DFT results

Q: What does LDA give for Ge$_{2}$BiSbTe$_{5}$ [Cm, No. 8] (remark: doubtful: it includes the strain energy of another functional's geometry)?
A: The energy relative to the composition-weighted average of Ge$_{2}$Sb$_{2}$Te$_{5}$ and Ge$_{2}$Bi$_{2}$Te$_{5}$ in their Cm forms is 1.380 meV per atom.